DFT results

r2SCAN ΔSCF on r2SCAN+rVV10 geometries run on bare Mo(110), surface Mo atom (bonded to 10 Mo, and to N and Ta of the adsorbate; 0.2 Å above the adsorbate-free surface's top heavy atom; one of 3 alike) beside intact adsorbed Ta(NMe2)5, coverage 0.89 per nm² (remark: its lab check passed, but had no case like this; partly dissociated, with a bond stretched by over 18%; at best metastable, as a reacted form is lower) finished: core-level Mo 3d5/2 binding energy (from the Fermi level, calibrated to one measured line) = 227.79 eV, core-level Mo 3d5/2 binding-energy shift (relative to the substrate's own line) = -0.10 eV, initial-state part of the Mo 3d5/2 shift (relative to the substrate's own line) = -0.02 eV, final-state (screening) part of the Mo 3d5/2 shift (relative to the substrate's own line) = -0.08 eV
r2SCAN ΔSCF on r2SCAN+rVV10 geometries run on amorphous SiO2 with 4.1 OH groups/nm², Mo atom (in C12H31MoN4; bonded to 4 N, and to O of the surface) of reacted Mo(NtBu)2(NMe2)2 (turned into C12H31MoN4 (with H from the slab, on O)), surface coverage 0.34 nm⁻² (remark: its lab check passed, but had no case like this; one small patch, and a learned potential made the glass; the surface is metastable, as it has a lower form; its calibration, in a metal, may not carry over; other products may be lower; less sure for a transition metal in a compound) finished: core-level Mo 3d5/2 binding energy (from the vacuum level of the adsorbate-free surface, calibrated to one measured line) = 235.78 eV